First-principles data

1. Ga on Si's site near the interface of Si3N4 on the polar faces of Al0.25Ga0.75N, 1.7 Å into the amorphous Si3N4 from interface 1, the metal face, (0001), of Al0.25Ga0.75N against Si3N4, at a site bonded to 4 N: r²SCAN (remark: one site in one model; one charge is only metastable; the glass itself may hold the carrier; the same calculation in HSE06 missed its lab check) E<sub>t</sub> − E<sub>v</sub> (0/-1), Al<sub>0.25</sub>Ga<sub>0.75</sub>N 0.48 eV
2. Ga_Si near the SiO<sub>2</sub>/Al<sub>0.25</sub>Ga<sub>0.75</sub>N polar-face interfaces, 1.8 Å into a-SiO<sub>2</sub> from interface 1, where SiO<sub>2</sub> meets the metal-polar (0001) face of Al<sub>0.25</sub>Ga<sub>0.75</sub>N, site with 4 bonds to O: HSE (remark: one site in one model; involves a charge at which the stack's own anions bond to each other; this method missed its lab check) E<sub>t</sub> − E<sub>v</sub> (+1/0), Al<sub>0.25</sub>Ga<sub>0.75</sub>N 0.74 eV, distance below the Al<sub>0.25</sub>Ga<sub>0.75</sub>N CBM of the Fermi level at which charge states +1 and 0 have equal formation energy 2.98 eV, (+1/0) charge transition level above the VBM of amorphous SiO<sub>2</sub> 1.74 eV, E<sub>C</sub> − E<sub>t</sub> (+1/0, a-SiO<sub>2</sub>) 5.74 eV
3. oxygen vacancy near the Al<sub>2</sub>O<sub>3</sub>/Al<sub>0.25</sub>Ga<sub>0.75</sub>N(0001) interface, 0.8 Å inside the amorphous Al<sub>2</sub>O<sub>3</sub> from interface 1, where it meets the Ga face (0001) of Al<sub>0.25</sub>Ga<sub>0.75</sub>N, site with bonds to 2 Al and 1 Ga: TASK (remark: one site in one model; a metastable level in HSE06; a lower structure may be missing; the same calculation in HSE06 missed its lab check) E<sub>t</sub> − E<sub>v</sub> (+2/+1), Al<sub>0.25</sub>Ga<sub>0.75</sub>N 1.74 eV